formula	space group	case	theory	remark	workfunction [eV]
Pd$_{3}$Ge	Pnma, No. 62	(010)-oriented surface, d$_{slab}$ = 3.9 Å	r²SCAN	-	4.46
RhPd$_{3}$	I4/mmm, No. 139	(100)-oriented surface, d$_{slab}$ = 3.9 Å	GGA-PBEsol	-	5.25
ordered GeSe$_{0.5}$Te$_{0.5}$	-	Li replacing Ge (Li$_{\mathrm{Ge}}$) (3-fold site) in a sheet, 25% Li substitution	SCAN	doubtful	4.55
PdCo2NiGe2	P3m1	(11-20) surface, 4.0 Å film	PBEsol+SOC	-	4.74
PdCo3SiGe3	Cm	(010) surface, 3.6 Å film	HSE12s	-	4.87
YRh$_{3}$P	I4mm, No. 107	(100)-oriented surface, d$_{slab}$ = 5.9 Å	vdW-DF-C09	-	4.11
Cs$_{2}$Rh$_{2}$NiS$_{4}$	Fmmm, No. 69	(110)-oriented surface, d$_{slab}$ = 7.6 Å	GGA-PBEsol	-	3.77
Sc$_{4}$CNO$_{2}$	I4/mmm, No. 139	(100)-oriented surface, d$_{slab}$ = 11.2 Å	MS1	doubtful	2.08
MgSnP	P4/nmm, No. 129	(100)-oriented surface, d$_{slab}$ = 17.5 Å	v2-sregTM	-	3.91
Ta$_{5}$Nb$_{4}$Ru	P4/mmm, No. 123	(101)-oriented surface, d$_{slab}$ = 9.5 Å	r²SCAN	-	3.52
AsTe$_{2}$	P-3m1, No. 164	(11-20)-oriented surface, d$_{slab}$ = 14.5 Å	HSE	-	4.95
Ca$_{2}$FeO$_{3}$Br	P4/nmm, No. 129	sheet, 2 ML	rVV10	not the ground state	5.14
LaAu	-	(001) film, about 9 Å thick	HSE	doubtful: this k-mesh is coarse for a metal	2.85
Mn$_{2}$AlSi	I4/mmm, No. 139	(100)-oriented surface, d$_{slab}$ = 3.7 Å	HSE	-	4.15
ScS	P63/mmc	(10-10) surface, 9.2 Å film	rev-vdW-DF2	-	3.86
NbAu$_{2}$	I4/mmm, No. 139	(001)-oriented surface, d$_{slab}$ = 18.1 Å	r²SCAN+SOC	-	4.46
ScNi	Pm-3m	(110) surface, 4.4 Å film	HSE	-	3.15
Ni2AuZn	Pmmn	(100) surface, 4.2 Å film	HSE	-	4.89
WTi2VC4	-	(11-20) film, about 8 Å thick, with Hf for the outermost Ti	r²SCAN	-	3.76
NiCu4	I4/mmm	(101) surface, 7.4 Å film	r²SCAN+rVV10	-	4.66
LaNi2Ga	P63/mmc	(10-10) surface, 7.2 Å film	GGA-PBEsol	-	3.44
PtGeSb	P2$_{1}$/c, No. 14	(001)-oriented surface, d$_{slab}$ = 5.8 Å	r²SCAN	-	4.43
Y3Ag8	C2/m	(110) surface, 7.6 Å film	HSE	doubtful: the cells may differ in a second way, such as a distortion that only some of them made, so their differences needn't come from the stated change	3.68
Sc4CoNi3	P4/mmm	(110) surface, 4.4 Å film	r²SCAN	-	3.38